First-principles data

Compound & Space group & Case & Functional & Remark & Result & experimental value \\
\hline
rhombohedral ZnTiCSe & R3m, #160 & - & DFT (PBE) & - & polycrystalline shear modulus in the Voigt-Reuss-Hill approximation 24.39 GPa; E$_{Hill}$ 63.62 GPa; elastic stiffness constant C$_{11}$ 109.6 GPa; elastic stiffness constant C$_{12}$ 36.85 GPa; elastic stiffness constant C$_{13}$ 26.06 GPa & - \\
TiGe & P4/nmm & - & DFT (PBE) & - & mean atomic volume 16.6 Å³ per atom & - \\
Al & Fm-3m & - & PET-OMAD-S (machine-learned potential) & - & polycrystalline shear modulus in the Voigt-Reuss-Hill approximation 37.25 GPa; E$_{Hill}$ 96.99 GPa; elastic stiffness constant C$_{11}$ 122.0 GPa; elastic stiffness constant C$_{12}$ 61.32 GPa; elastic stiffness constant C$_{44}$ 42.71 GPa & shear modulus = 26.1 GPa (fcc, polycrystal), Young's modulus = 72 GPa (fcc, 293 K), C11 = 108 GPa (fcc), C12 = 61.3 GPa (fcc), C44 = 28.5 GPa (cubic, single crystal, 298 K) \\
tetragonal iron(III) tantalate & I4$_1$md, #109 & - & PBE+U & - & mean atomic volume 11.4 Å³ per atom & - \\
Pt2CoCu9 & P4/mmm & - & MACE-MPA-0 (machine-learned potential) & - & min. optical phonon freq. at Γ (imag. as negative) 69.88 cm-1 & - \\
rhombohedral NaCrSe$_2$ & R$\bar{3}$m, #166 & uniaxial strain ∥ [1$\bar{1}$00]: +1.5% & PBEsol+U & - & hole effective mass (harmonic mean over directions) 0.475 m_0; largest on-site spin moment 3.435 Bohr magnetons; strain energy per atom 1.076 meV atom⁻¹; σ$_{uniaxial}$ (tensile > 0) 1.266 GPa & unstrained NaCrSe2 (R-3m): ordered moment = 2.3 μB (for Cr, neutron diffraction) \\
FeCo3Si4 & R3 & - & DFT (PBEsol) & - & average DOS within approximately ±0.2 eV of the Fermi level 0.634 states/eV per atom; degree of spin polarisation around E$_F$ -44.43 %; largest on-site spin moment 0.370 Bohr magnetons & - \\
hexagonal AlB$_3$N$_4$ & P$\bar{6}$m2, #187 & P = 4 GPa & r²SCAN+D3(BJ) & - & calculated band gap E$_g$ 3.94 eV & - \\
Si3C5 & P-43m & -0.75% biaxial strain in the (001) plane & PBE+D3 & without LO-TO splitting & highest phonon wavenumber at q = 0 (without LO–TO splitting) 910 cm-1 & - \\
tetragonal Bi$_2$Mn$_2$O$_3$Se$_2$ & I4/mmm, #139 & uniaxial strain ∥ [100]: +3% & DFT (PBE) & not the ground state & mean atomic volume 17.6 Å³ per atom & - \\
orthorhombic MgZnSiO$_4$ & Imma, #74 & - & DFT (PBE) & doubtful: it includes the strain energy of another functional's geometry & enthalpy of formation -2.33 eV atom⁻¹ & - \\
tetragonal K$_3$NbO$_8$ & I$\bar{4}$2m, #121 & - & DFT (PBEsol) & - & mean atomic volume 15.0 Å³ per atom & - \\
orthorhombic BaMgS$_2$O$_7$ & Ama2, #40 & - & DFT (PBEsol) & - & calculated direct gap E$_g$,dir 0.627 eV & - \\
rhombohedral Ru$_5$GeSi$_4$ & R$\bar{3}$m, #166 & - & SevenNet-l3i5 (machine-learned potential) & - & bulk modulus B 264 GPa & - \\
Al2O3 & Fdd2 & - & HSE06@PBE & - & calculated direct gap E$_g$,dir 6.163 eV & Al2O3 (hR10, R-3c): band gap = 8.7 eV (ceramic, >99% purity) \\
Sb2S3 & - & sheet & DFT (PBEsol) & - & electron affinity (EA) 5.18 eV & - \\
NiCu & P4/nmm & - & DFT (PBE) & doubtful & magnetic moment 0.18 μ_B/atom & - \\
monoclinic In$_{10}$P$_8$SbAs & Pm, #6 & - & DFT (PBE) & - & mean atomic volume 27.7 Å³ per atom & - \\
thortveitite-type yttrium disilicate & - & uniaxial strain ∥ [001]: -0.8% & MACE-MPA-0 (machine-learned potential) & - & strain energy per atom 0.302 meV atom⁻¹; σ$_{uniaxial}$ (tensile > 0) -0.898 GPa & - \\
tetragonal Zn$_2$SSe & P$\bar{4}$m2, #115 & - & SevenNet-0 (machine-learned potential) & - & bulk modulus B 64 GPa & - \\
orthorhombic TiNbSi$_4$ & F222, #22 & - & DFT (LDA) & - & mean atomic volume 13.9 Å³ per atom & - \\
Ge5SiN8 & Pm & +2% uniaxial strain along [001] & HSE06@PBE & - & calculated direct gap E$_g$,dir 3.590 eV & - \\
Fe2Co3Pt7Cu2 & P4mm & - & SevenNet-0 (machine-learned potential) & - & polycrystalline shear modulus in the Voigt-Reuss-Hill approximation 58.39 GPa; E$_{Hill}$ 159.0 GPa; elastic stiffness constant C$_{11}$ 287.4 GPa; elastic stiffness constant C$_{12}$ 139.8 GPa; elastic stiffness constant C$_{13}$ 153.6 GPa; elastic stiffness constant C$_{33}$ 249.9 GPa & - \\
HfNbN2 & P-6m2 & - & SevenNet-0 (machine-learned potential) & - & bulk modulus B 292 GPa & - \\